Calculated properties

| Formula | Space group | System | Theory | Result |
|---|---|---|---|---|
| La2RuAlO6 | P4/mmm, tetragonal | - | vdW-DF-cx | density of states within about 0.2 eV of the Fermi level 0.284 states/eV per atom |
| Pt4AgAuIn2 | P4/mmm | - | PW91 | density of states within about 0.2 eV of the Fermi level 0.188 states/eV per atom |
| WMo3 | P2/m, monoclinic | - | SCAN | density of states within about 0.2 eV of the Fermi level 0.508 states/eV per atom; mean Fermi velocity 7.863 10⁵ m/s |
| nisbite (NiSb2) | - | -1.5% biaxial (010) strain at constant perpendicular cell length | LDA | density of states within about 0.2 eV of the Fermi level 0.398 states/eV per atom; energy relative to the unstrained cell 7.256 meV/atom; mean in-plane stress, positive in tension -3.980 GPa |
| Ni6Si2Ge | P-6, hexagonal | at a pressure of 10 GPa | r2SCAN | density of states within about 0.2 eV of the Fermi level 0.299 states/eV per atom |
| TcN | Pm-3m, cubic | at a pressure of 3 GPa | PBE | density of states within about 0.2 eV of the Fermi level 0.654 states/eV per atom |
| VPt2Se6 | C2/m | -3% biaxial strain in the (001) plane | PBE+D3(BJ) | density of states within about 0.2 eV of the Fermi level 0.468 states/eV per atom; spin polarisation near the Fermi level 67.26 %; largest spin moment on one atom 1.332 μB; energy relative to the unstrained cell 16.31 meV/atom; mean in-plane stress, positive in tension -4.215 GPa |
| FeNi3Si2 | P-3m1, trigonal | at a pressure of 3 GPa | PBE | density of states within about 0.2 eV of the Fermi level 0.564 states/eV per atom; spin polarisation near the Fermi level -7.15 %; largest spin moment on one atom 0.932 μB |